Calculated properties

* monoclinic HfO$_{2}$, complex of Ti at the Hf position and an O-site vacancy, spin-1 defect with charge 0, at the oxygen site surrounded by 3 hafnium atoms at an average of 2.08 Å, symmetry close to C1: DD-PBE0 on HSE06 geometries net spin on all the Hf atoms 0.36 electrons, net spin on all the O atoms 0.36 electrons, net spin on all the Ti atoms 1.28 electrons
* β-Si3N4 (P63/m), Pt on Si's site, net spin 1 μB at charge -1 and 0 μB at charge -2: HSE06 (remark: the spin is unsure; from an extrapolated curve; such barriers missed their lab check, and real ones can be far lower) classical capture barrier from the configuration-coordinate curves (hole capture at charge -2) 1.44 eV
* ZnSe (F$\bar{4}$3m, #216), 30° Shockley partials, b = 1/6⟨112⟩, line direction ⟨110⟩, slip plane (111), lowest-energy core found, periodic dislocation dipole, core separation 19 Å: r2SCAN (remark: not checked against measurements) smallest bond angle (at the Se core) 85 degrees, largest bond angle (at the Se core) 134 degrees, lowest change in an atom's Voronoi volume from the bulk (at the Se core) -2.4 %, highest change in an atom's Voronoi volume from the bulk (at the Se core) 8.7 %
* amorphous Al$_{2}$O$_{3}$ with 7.2×10¹⁴ OH/cm², reaction O-H* + MoCp2H2 → O-MoH2(C5H5)* + CpH (MoCp2H2 = bis(cyclopentadienyl)dihydridomolybdenum) at a full inhibitor layer of (dimethylamino)trimethylsilane (bound by SiMe3(NMe2) + H* → SiC3H9* + C2H7N; 2.7 per nm²), less one molecule per cell,, in-plane cell area 1.11 nm², pressure of the gas 10 Pa: transition-state theory on rev-vdW-DF2//r2SCAN+rVV10 (remark: not checked against measurements; one patch of a glass that a learned potential made; the slab has a lower form; with estimated vibrations) Arrhenius activation energy of the reaction from the adsorbed state (250 °C) 2.12 eV, log10 of the rate constant of the reaction from the adsorbed state in s⁻¹ (250 °C) -8.2, log10 of the reverse rate constant in s⁻¹ (250 °C) 6.1, log10 of the reaction probability per collision (250 °C) -18.8
* TaF$_{5}$ adsorbed on the α-quartz SiO$_{2}$ (0001) surface (9.7 geminal silanols nm⁻²), intact molecule, surface coverage 0.70 nm^-2: r2SCAN+rVV10 shortest bond from adsorbate Ta to surface O 2.21 Å, shortest hydrogen bond (O-H···F, from the surface's H to the acceptor) 1.70 Å, largest change in Ta-F bond length on adsorption 0.050 Å
* bare Mo(110), MoO2Cl2 adsorbed on a full inhibitor layer of bis(dimethylamino)dimethylsilane (bound by SiMe2(NMe2)2 → SiC6H17N2* + ½ H2; 2.0 per nm²), 1.54 nm² cell: transition-state theory on rev-vdW-DF2//r2SCAN+rVV10 (remark: not checked against measurements; the adsorbed precursor is ionized, so this holds only at about one per cell; with estimated vibrations) Arrhenius activation energy of molecular desorption (400 °C) 1.01 eV, log10 of the rate constant of molecular desorption in s⁻¹ (250 °C) 6.6, log10 of the rate constant of molecular desorption in s⁻¹ (400 °C) 8.8, log10 of the rate constant of molecular desorption in s⁻¹ (550 °C) 10.2
* zinc-blende GeSi, Pb at the Ge position, modeled as ordered, uncharged defects at 1E20/cm³: PBEsol (partly with r2SCAN force constants) + T-matrix and Boltzmann transport (remark: the same calculation in r2SCAN missed its lab check; the real, disordered material conducts heat much less well) mean phonon-defect scattering rate from the force-constant change alone (0.5 THz) 0.0020 ns⁻¹, mean phonon-defect scattering rate from the force-constant change alone (1 THz) 0.033 ns⁻¹, mean phonon-defect scattering rate from the force-constant change alone (1.5 THz) 0.24 ns⁻¹, mean phonon-defect scattering rate from the force-constant change alone (2 THz) 3.7 ns⁻¹, mean phonon-defect scattering rate from the force-constant change alone (3 THz) 37 ns⁻¹, mean phonon-defect scattering rate from the force-constant change alone (4 THz) 26 ns⁻¹
* splitting of surface-bound Ta(CH$_{3}$)$_{2}$(NH$_{2}$)Cl$_{2}$ into surface-bound Ta(CH$_{3}$)(NH$_{2}$)Cl$_{2}$ and CH$_{3}$ on the nitrogen-terminated (10$\bar{1}$1) face of the epsilon phase of TaN: r2SCAN+rVV10//rev-vdW-DF2 (remark: this method puts whole depositions too far uphill) reaction energy (each species adsorbed separately) -1.08 eV
* the Σ7 (21-30)[0001] symmetric tilt grain boundary in hcp Ti: PBEsol (remark: the same calculation in r2SCAN missed its lab check; a lower structure may exist; may depend on the cell's size; the boundary is a wide layer) grain boundary energy 0.517 J/m²
* gaseous FeCp⁻, quintet, anion of: (cyclopentadienyl)iron: ωB97X-D3(BJ) zero-point energy 2.221 eV
* F-modified Si(100) (8.5 F atoms/nm² added to the clean p(2×2) buckled-dimer surface), recoil ejection of F from the surface, outward normal impulse on an outermost fluorine atom bound to 1 surface silicon atom, 1.18 nm² simulation cell at 0 K: r2SCAN molecular dynamics (remark: not checked against measurements) outward kinetic energy left to the F once it has escaped (estimated after a recoil of 6.833 eV) 0.19 eV, outward kinetic energy left to the F once it has escaped (estimated after a recoil of 8.337 eV) 1.97 eV
* reaction Ta(SH)$_{3}$(g) → Ta(SH)$_{2}$(g) + SH(g): B2GP-PLYP-D3(BJ)//ωB97X-D3(BJ) (remark: not checked against measurements; a ground state's spin is unsure; spin-contaminated; the neutral has a lower form) bond dissociation energy at 0 K 4.01 eV
* hydroxylated m-ZrO$_{2}$($\bar{1}$11) slab with 4.5 bridge-bonded OH per nm² of surface, N atom (in C11H24HfN3; bonded to 2 C and Hf; N-C 1.44 to 1.45 Å, N-Hf 2.04 Å) of reacted HfCp(NMe2)3 (turned into C11H24HfN3 (with H from the slab, on O)), at a coverage of 0.75/nm²: PBEsol ΔSCF on r2SCAN+rVV10 geometries (remark: its lab check passed, but had no case like this; other products may be lower) core-level N 1s binding energy (from the vacuum level of the adsorbate-free surface, calibrated to one measured line) 402.62 eV
* MoN (Pnma, #62), vacancy-mediated Si diffusion, Mo-site substitution plus Mo vacancy, b < c < a cell convention, element-rich limits at the elemental phases or spontaneous vacancy onset, ignoring other compounds: PBEsol on r2SCAN geometries (remark: the same calculation in r2SCAN missed its lab check; the perfect host can distort, which makes this less sure; a structure wasn't relaxed in its final electronic state; may not be converged with the cell's size; diffusion in real samples may be far faster) activation energy of diffusion with equilibrium vacancies (Mo-rich) 3.43 eV, activation energy of diffusion with equilibrium vacancies (N-rich) 2.36 eV
* complex of Re_Mo and a nearby H adatom in unsupported monolayer 2H-MoS$_{2}$: HSE06 (remark: not checked against measurements) binding energy (positive if they attract) (between neutral defects) 0.86 eV
* AuAl (P2$_{1}$/m, #11), Au_Al-V_Al pair, β = 92°: r2SCAN + transition-state theory with r2SCAN vibrations (remark: this method missed its lab check on diffusion in compounds; a lower path may exist) log10 of the defect's own diffusion coefficient in cm²/s at 300 °C (across (100)) -9.5
* fragmentation of adsorbed Ti(CH$_{3}$)Cl$_{2}$ into TiCl$_{2}$ and CH$_{3}$ adspecies on Al-terminated Al$_{3}$Ti(110): rev-vdW-DF2 Ti-C distance in the transition state (breaking bond) 3.67 Å, magnitude of the transition state's imaginary frequency (rigid slab) 31 cm-1, net Bader charge on the adsorbate in the transition state -1.27 e, zero-point correction to the forward barrier -0.04 eV
* InAs, Te at the As position: r2SCAN+rVV10 with HSE06 band edges (remark: a further charge may be stable; this method missed its lab check) highest stable charge 1 e, lowest stable charge 0.00 e
* a-InGaZnO$_{4}$ (low density, 5.24 g/cc), In atom (bonded to 5 O; 3.75 Å from the defect) at an O vacancy (charge 0; the missing O was bonded to 1 Ga and 3 Zn; nearest metals Ga at 1.6 Å, Zn at 1.7 Å, Zn at 2.5 Å, Zn at 2.6 Å and Zn at 3.7 Å): LAK on r2SCAN geometries (remark: such values missed their lab check, which had only other elements; a learned potential made the glass) quadrupole coupling C_Q of ¹¹⁵In 187 MHz
* P at the coincidence interface of Mo(110) with Ru(0001), one solute atom per 1.05 nm², matched at 15:16 surface cells, rotated by 24.7°, Ru strained by 3% and 0.9%: r2SCAN (remark: not checked against measurements; an idealized interface, with no sites tried inside the Ru) segregation energy from a substitutional site in bulk Mo (negative if bound) (most stable site) -1.14 eV
* Si-terminated IrSi(011) slab (axes b < a < c) carrying adsorbed SiH$_{2}$F: r2SCAN+rVV10//rev-vdW-DF2 (remark: the same calculation in rev-vdW-DF2 missed its lab check; some starts fell apart, so it may be short-lived) formation energy (against HF(g), SiH4(g) and H2(g)) -2.99 eV
* O vacancy near the interfaces of HfO$_{2}$ over SiO$_{2}$ on Si(001), 3.5 Å into the amorphous HfO2 from interface 2, the first interface of SiO2 with HfO2, at a site bonded to 3 Hf, Fermi level at the VBM of Si, against O2 molecules: r2SCAN (remark: one site in one model; the defect moves or rebonds away from this site; a lower structure may be missing; not checked against measurements) formation energy (charge +2) 3.92 eV
* Al-terminated CsCl-type NiAl(100) under a thin melt-quenched TaN layer, 44×10¹⁴ atoms/cm² in the layer, 2-sample average, 131 Å² lateral cell: r2SCAN (remark: not checked against measurements; a learned potential made the layer) fraction of reflected electrons that keep their in-plane wavevector 0.34, fraction of electrons reflected into another band 0.16
* Cu(CF3C(O)CC(CF3)O)(cod) adsorbed on Cu(111), cod: 1,5-cyclooctadiene: optB88-vdW//rev-vdW-DF2 (remark: the same calculation in rev-vdW-DF2 missed its lab check; some starts fell apart, so it may be short-lived) formation energy (against Cu(s), CH4(g), H2O(g), HF(g) and H2(g)) 16.79 eV
* MnP-type NiSi (Pnma), Zr migration by the vacancy mechanism, path: the lowest for long-range travel along one line, on Ni's site, paired with a vacancy of Ni: RPBE (remark: not checked against measurements) migration barrier 1.92 eV
* the gas-phase reaction LaCp2Et → LaCp2 + Et: ωB97M(2)//PBE0-D3(BJ) (remark: not checked against measurements) bond dissociation enthalpy at 298 K 256.5 kJ/mol
* a-GaZnO (Ga:Zn = 1:2), O atom (bonded to 1 Ga and 3 Zn; 3.65 Å from the defect) at an O vacancy holding one H (charge +1; as H on metal; the missing O was bonded to 4 Zn; nearest metals Zn at 1.8 Å, Zn at 2.0 Å, Zn at 2.5 Å, Zn at 3.0 Å and Ga at 3.0 Å): r2SCAN (remark: not checked against measurements; a learned potential made the glass; without the cell's charged background, about 0.2 eV higher per unit of positive charge; with the core hole its sign may differ) initial-state O 1s binding-energy shift (relative to its element's mean in the defect-free film) 0.40 eV, initial-state O 1s binding-energy shift (relative to the same atom without the defect) -0.06 eV
* the gas-phase dissociative ionization e⁻ + InF3(py) → InF2(py) + F⁺ + 2 e⁻, py: pyridine: PBE0-D3(BJ)//ωB97X-D3(BJ) (remark: not checked against measurements) thermochemical threshold energy at 0 K 22.09 eV
* bare W(110), HCOOH adsorbed, 1.13 nm² cell: transition-state theory on r2SCAN+rVV10 Arrhenius activation energy of molecular desorption (250 °C) 2.05 eV, log10 of the prefactor of molecular desorption in s⁻¹ (250 °C) 18.3, log10 of the rate constant of molecular desorption in s⁻¹ (150 °C) -6.1, log10 of the rate constant of molecular desorption in s⁻¹ (250 °C) -1.4, log10 of the rate constant of molecular desorption in s⁻¹ (350 °C) 1.7, log10 of the rate constant of molecular desorption in s⁻¹ (450 °C) 4.0
* reaction Ru(tmm)(CO)3* → Ru(CH2C(CH)CH2)(CO)3* + H* on Ru(0001) precovered with 3.1 tmm per nm², 1.59 nm² cell, tmm: trimethylenemethane: optB88-vdW//rev-vdW-DF2 (remark: the same calculation in rev-vdW-DF2 missed its lab check on clean surfaces' barriers) activation barrier from the adsorbed reactant 1.50 eV, energy of the transition state relative to the gas-phase reactant 0.84 eV
* organosilicate glass (SiCOH) with one methyl group to three Si (modelled as Si30C10O55H30), reaction Si-CH3 + NH3 → Si-NH2 + CH4 of one molecule with one Si-CH3 bond, mean over 3 typical bonds: PBE0-D3(BJ) on r2SCAN+rVV10 geometries (remark: barely checked against measurements; the glass is a bond-switching model; probably about 0.2 eV too low, to judge by coupled cluster on molecules) transition-state energy (relative to the free gas and the empty glass) 2.17 eV, activation barrier (from the molecule's lowest state beside the bond) 2.51 eV
* bixbyite In$_{2}$O$_{3}$ (Ia$\bar{3}$, #206), As at the O position, 1×10²⁰ cm⁻³ defects in the +1 charge state, As displaced from the lattice site on relaxation, without phonon–carrier scattering: HSE06 (partly with r2SCAN force constants) + T-matrix and Boltzmann transport (remark: the same calculation in r2SCAN missed its lab check on dopants that give free carriers) mean phonon-defect scattering rate from the mass change alone (0.5 THz) 0.0039 ns⁻¹, mean phonon-defect scattering rate from the mass change alone (1 THz) 0.063 ns⁻¹, mean phonon-defect scattering rate from the mass change alone (1.5 THz) 0.34 ns⁻¹, mean phonon-defect scattering rate from the mass change alone (2 THz) 1.2 ns⁻¹, mean phonon-defect scattering rate from the mass change alone (3 THz) 5.1 ns⁻¹, mean phonon-defect scattering rate from the mass change alone (4 THz) 7.8 ns⁻¹